Calculated properties

Ag3AuBa3, thin (100)-oriented layer, ca. 11 Å thick, in the ordered crystal's own setting by HISS+SOC -> calculated energy gap 0.00 eV
Ir2O2F3, thin (001)-oriented layer, ca. 11 Å thick, in the ordered crystal's own setting by HSE06 hybrid DFT -> calculated energy gap 0.00 eV
Mg2In6Ga in Immm by DFT-LDA -> calculated energy gap 0.00 eV
NiMnN2(110) slab in I-42d, thickness t = 4.5 Å by GGA-PBEsol -> calculated energy gap 0.00 eV
TlRb2Cl5 in I4mm by r2SCANh -> calculated energy gap 3.37 eV
12H-CdI2 in P-3m1, sheet, 2 layers by r2SCAN+D4 -> calculated energy gap 2.84 eV [experiment: bulk CdI2 (phase not stated): band gap = 3.5 eV]
Cd4HgS4Se in Cm, (010) surface, 6.2 Å film by HISS -> calculated energy gap 2.78 eV
Ta3Se4 in P63/m, (11-20) surface, 10.0 Å film by BLYP -> calculated energy gap 0.00 eV
Ga2Al2PSb3 in Cm by HSE06 hybrid DFT -> calculated energy gap 1.08 eV
ZnTe(11-20) slab in P6_422, thickness t = 5.0 Å by HISS -> calculated energy gap 2.10 eV [experiment: bulk ZnTe (zinc blende, F-43m): band gap = 2.25 eV]
Mo2Nb6Hf, thin (001)-oriented layer, ≈9-Å-thick layer with the outermost Nb substituted by Ta, indices in the ordered crystal's lattice basis by HSE06 hybrid DFT -> calculated energy gap 0.00 eV
BiCs2F6 in P-3m1 by HISS -> calculated energy gap 0.00 eV